DFT results

r2SCAN gives a neutral boron vacancy defect in rhombohedral Sr6YAlB6O18 (R-3, #148) (B-rich) a defect formation enthalpy ΔH_f of 9.1 eV.

r²SCAN+rVV10 predicts that a neutral germanium vacancy defect in orthorhombic Cu2GeTe3 (Imm2, #44) (Ge-rich) has a defect formation enthalpy ΔH_f of 0.8 eV.

r2SCAN gives a neutral calcium vacancy defect in orthorhombic Ru2Ca3O7 (Cmc21, #36) (site 8b at 0.19 0.24 0.12, Ca-rich) a defect formation enthalpy ΔH_f of 5.9 eV.

r2SCAN gives a neutral strontium vacancy defect in monoclinic Ga2SrO4 (P21/c, #14) (site 4e at 0.46 0.74 0.15, Sr-rich) a defect formation enthalpy ΔH_f of 10.9 eV.

r²SCAN+rVV10 gives a neutral sulfur vacancy defect in β-GaS (P63/mmc, #194) (S-rich) a defect formation enthalpy ΔH_f of 3.2 eV.

r2SCAN predicts that a neutral nickel vacancy defect in tetragonal Ni2La3B2N3 (I4/mmm, #139) (Ni-rich) has a defect formation enthalpy ΔH_f of 1.4 eV.

r2SCAN gives a neutral sulfur vacancy defect in rhombohedral ordered Mg0.8Hg0.2S (R3m, #160) (site 3a at 0 0 0.95, S-rich) a defect formation enthalpy ΔH_f of 1.4 eV.

r²SCAN+rVV10 predicts that a neutral S vacancy in Mo2SeS3 (P3m1) (site 1a at 0 0 0.37, S-rich) has a defect formation enthalpy ΔH_f of 3.2 eV.

r2SCAN gives a neutral nitrogen vacancy defect in tetragonal ZrScN2 (P4/mmm, #123) (site 1b at 0 0 0.5, N-rich) a defect formation enthalpy ΔH_f of 4.2 eV.

r²SCAN+rVV10 gives a neutral copper vacancy defect in monoclinic InCuTeS (Cc, #9) (Cu-rich) a defect formation enthalpy ΔH_f of 0.4 eV.

r²SCAN+U predicts that a neutral cobalt vacancy defect in triclinic Y2CoS2O14Te2 (P-1, #2) (Co-rich) has a defect formation enthalpy ΔH_f of 4.5 eV.

r2SCAN gives a neutral calcium vacancy defect in orthorhombic InCa3P3 (Pnma, #62) (site 4c at 0.27 0.25 0.29, Ca-rich) a defect formation enthalpy ΔH_f of 4.3 eV.

r2SCAN predicts that a neutral platinum vacancy defect in monoclinic Cu5Pt2 (C2/m, #12) (Pt-rich) has a defect formation enthalpy ΔH_f of 1.5 eV.

r²SCAN+rVV10 gives a neutral Sc vacancy in Sc4BiSb3 (I4/mmm) (site 4c at 0 0.5 0, Sc-rich) a defect formation enthalpy ΔH_f of 3.8 eV.

r2SCAN predicts that a neutral gold vacancy defect in rhombohedral AuNi3Si6 (R-3m, #166) (Au-rich) has a defect formation enthalpy ΔH_f of 1.2 eV.

r²SCAN+rVV10 predicts that a neutral indium vacancy defect in tetragonal ordered InSb0.5As0.5 (I-42d, #122) (In-rich) has a defect formation enthalpy ΔH_f of 2.9 eV.

r²SCAN+rVV10 predicts that a neutral Al vacancy in Al4SbAs3 (P-43m) (Al-rich) has a defect formation enthalpy ΔH_f of 3.8 eV.

r2SCAN gives a neutral strontium vacancy defect in rosiaite-type SrSb2O6 (Sr-rich) a defect formation enthalpy ΔH_f of 13.2 eV.

r2SCAN gives a neutral N vacancy in YTa3N6 (P21/m) (site 2e at 0.47 0.25 0.1, N-rich) a defect formation enthalpy ΔH_f of 0.2 eV.

r²SCAN+rVV10 gives a neutral Bi vacancy in LaBi3S6 (P21/m) (site 2e at 0.59 0.25 0.15, Bi-rich) a defect formation enthalpy ΔH_f of 3.1 eV.

r²SCAN+rVV10 gives a neutral lanthanum vacancy defect in tetragonal BiLa2N (P4/nmm, #129) (site 2a at 0.75 0.25 0, La-rich) a defect formation enthalpy ΔH_f of 4.2 eV.

r2SCAN predicts that a neutral As vacancy in Be2GeSiAs4 (I-4) (As-rich) has a defect formation enthalpy ΔH_f of 3.0 eV.

r2SCAN gives a neutral Al vacancy in Al2SiO4F2 (Pnma) (Al-rich) a defect formation enthalpy ΔH_f of 15.4 eV.

r2SCAN gives a neutral Zr vacancy in Zr8ON2 (C2/m) (site 4i at 0.17 0 0.73, Zr-rich) a defect formation enthalpy ΔH_f of 2.8 eV.

r2SCAN gives a neutral arsenic vacancy defect in marcasite-type RuAs2 (As-rich) a defect formation enthalpy ΔH_f of 3.5 eV.

r²SCAN+rVV10 predicts that a neutral bismuth vacancy defect in rhombohedral Bi2Se3 (Bi-rich) has a defect formation enthalpy ΔH_f of 2.9 eV.

r2SCAN predicts that a neutral carbon vacancy defect in post-aragonite BaCO3 (C-rich) has a defect formation enthalpy ΔH_f of 6.5 eV.

r2SCAN predicts that a neutral oxygen vacancy defect in orthorhombic SnSrO3 (Imma, #74) (site 8g at 0.25 0.04 0.25, O-rich) (remark: Another defect let the crystal relax to a form that is 3 meV per atom lower, so the crystal is unstable at 0 K, and these numbers are for the undistorted form) has a defect formation enthalpy ΔH_f of 4.7 eV.

r2SCAN gives a neutral Zr vacancy in MgScZr2N4 (Imma) (site 4d at 0.25 0.25 0.75, Zr-rich) a defect formation enthalpy ΔH_f of 4.1 eV.

r2SCAN predicts that a neutral arsenic vacancy defect in cubic ordered Ga0.875Al0.125As (F-43m, #216) (site 16e at 0.88 0.88 0.88, As-rich) has a defect formation enthalpy ΔH_f of 4.0 eV.

r2SCAN gives a neutral molybdenum vacancy defect in cubic Al12Mo (Im-3, #204) (Mo-rich) a defect formation enthalpy ΔH_f of 2.6 eV.

r2SCAN predicts that a neutral Ta vacancy in TaRhGe (Pnma) (Ta-rich) has a defect formation enthalpy ΔH_f of 2.5 eV.